{"formula": "La2Hf2O7 pyrochlore", "xc": "DFT-r2SCAN", "E_form [eV/atom]": -3.87}
{"formula": "Cs2GeSb2", "sg": "Ibam, #72", "xc": "r²SCAN+rVV10", "E_form [eV/atom]": -0.46}
{"formula": "TaAsS2", "sg": "P-3m1, #164", "xc": "DFT-r2SCAN", "E_form [eV/atom]": -0.88}
{"formula": "Na7O2(PO4)", "sg": "P213, #198", "xc": "DFT-r2SCAN", "E_form [eV/atom]": -1.89}
{"formula": "BiInSn6Te8", "sg": "Pm, #6", "xc": "DFT-r2SCAN", "E_form [eV/atom]": -0.26}
{"formula": "CaGa4O7", "sg": "P21/m, #11", "xc": "DFT-r2SCAN", "E_form [eV/atom]": -2.25}
{"formula": "NaLi3Cd2In4S10", "sg": "P21, #4", "xc": "r²SCAN+rVV10", "E_form [eV/atom]": -1.04}
{"formula": "RbCuZnTe2", "sg": "I-4m2, #119", "xc": "r²SCAN+rVV10", "E_form [eV/atom]": -0.64}
{"formula": "CsDyS2", "sg": "P63/mmc, #194", "xc": "r²SCAN+rVV10", "E_form [eV/atom]": -2.18}
{"formula": "IrPd4Cu9Ga2", "sg": "Cmmm, #65", "xc": "DFT-r2SCAN", "E_form [eV/atom]": -0.18}
{"formula": "Ca3CuGa2P3S", "sg": "R3m, #160", "xc": "r²SCANh", "E_form [eV/atom]": -1.21}
{"formula": "Zn2InAl6As7Te2", "sg": "Cmc21, #36", "xc": "DFT-r2SCAN", "E_form [eV/atom]": -0.56}
{"formula": "RuPdGa2", "sg": "Pmma, #51", "xc": "DFT-r2SCAN", "E_form [eV/atom]": -0.49}
{"formula": "Pt3Ga2Si4", "sg": "C2/m", "xc": "DFT-r2SCAN", "E_form [eV/atom]": -0.55}
{"formula": "SnGe2O6", "sg": "P42/mnm, #136", "xc": "DFT-r2SCAN", "E_form [eV/atom]": -1.80}
{"formula": "Pb15RhS32", "sg": "C2, #5", "xc": "DFT-HSE06", "E_form [eV/atom]": -0.31}
{"formula": "Zr3N4", "sg": "R-3m, #166", "xc": "DFT-PBEsol", "E_form [eV/atom]": -1.64}
{"formula": "CaMnSi", "sg": "P4/nmm, #129", "xc": "r²SCAN+rVV10", "E_form [eV/atom]": -0.53}
{"formula": "CrAsO4", "sg": "Pnma", "xc": "DFT-HSE06", "E_form [eV/atom]": -1.70, "lab value": "CrAsO4 (phase not stated): formation enthalpy = -1062.1 kJ/mol (298.15 K)"}
{"formula": "Ba7AgNb16O48", "sg": "Pm", "xc": "r²SCANh", "E_form [eV/atom]": -3.02}
{"formula": "KAc3GeTe3", "sg": "P21/m, #11", "xc": "r²SCAN+rVV10", "E_form [eV/atom]": -1.59}
{"formula": "NaMn11Ge11O33(CO3)", "sg": "P1", "xc": "DFT-HSE06", "E_form [eV/atom]": -1.80}
{"formula": "Ba2CaH6", "sg": "P-6m2, #187", "xc": "r²SCAN+rVV10", "E_form [eV/atom]": -0.61}
{"formula": "FeCoSb", "sg": "I4/m", "xc": "DFT-r2SCAN", "E_form [eV/atom]": 0.16}